Compound  Space group  System  Functional  Result
BaIn2  Imma  -  GGA-PBEsol  resistivity at 300 K 36.9 μΩ cm
triclinic Zr15VO32  P1, triclinic  -  derived from displacements and Berry phases for the dielectric response (r²SCAN)  mean frequency of the polar vibrations 292 cm⁻¹
LiNbO3-type zinc metastannate  R3c, rhombohedral  -  HSE06, on the structure from r²SCANh, of the electrons alone, at long wavelengths  refractive index in HSE06 2.006; birefringence in HSE06 0.032
Hf9Mo4Fe  P63/mmc  -  r²SCAN, from the optical spectrum  plasma energy of the free electrons 2.12 eV
InGa3Se4  P63mc  -  r²SCAN+rVV10  lattice thermal conductivity along a at 300 K by the Boltzmann equation in r2SCAN 16.53 W/(m K); lattice thermal conductivity along b at 300 K by the Boltzmann equation in r2SCAN 16.53 W/(m K); lattice thermal conductivity along c at 300 K by the Boltzmann equation in r2SCAN 0.69 W/(m K); free path beyond which half of the heat is carried at 300 K by the Boltzmann equation in r2SCAN 90.0 nm; mean lattice thermal conductivity with one isotope of each element at 300 K by the Boltzmann equation in r2SCAN 11.74 W/(m K); share of the heat-carrying phonons' scattering that is by four-phonon collisions at 300 K by the Boltzmann equation in r2SCAN 10.0 %
PrAuIn  P-62m  (10-11) surface  r²SCAN  surface energy 1.07 J/m²
monoclinic Bi5Se5S2  C2/m, monoclinic  -  r²SCAN+rVV10  formation energy -0.37 eV per atom
trigonal holmium oxysulfide  P-3m1, trigonal  -  r²SCAN+rVV10  lattice thermal conductivity along a at 300 K by the Boltzmann equation in r2SCAN 20.06 W/(m K); lattice thermal conductivity along b at 300 K by the Boltzmann equation in r2SCAN 20.06 W/(m K); lattice thermal conductivity along c at 300 K by the Boltzmann equation in r2SCAN 13.43 W/(m K); free path beyond which half of the heat is carried at 300 K by the Boltzmann equation in r2SCAN 65.9 nm; mean lattice thermal conductivity with one isotope of each element at 300 K by the Boltzmann equation in r2SCAN 17.90 W/(m K); share of the heat-carrying phonons' scattering that is by four-phonon collisions at 300 K by the Boltzmann equation in r2SCAN 4.1 %
rhombohedral ordered Hg0.5Zn0.5Te0.5S0.5  R3m, rhombohedral  (11-20)-oriented surface  r²SCAN  surface energy 0.26 J/m²
trigonal MgAl2Si2  P-3m1, trigonal  -  optB86b-vdW  density 2.33 g/cm³; energy above competing phases 24 meV/atom; states at Fermi level 0.19 per eV per atom
orthorhombic Nb4SnC2  Cmcm, orthorhombic  -  r²SCAN  net magnetic moment 0.00 μB per atom
tetragonal AgZn2InTe4  I-4, tetragonal  -  r²SCAN  volume 31.1 Å³ per atom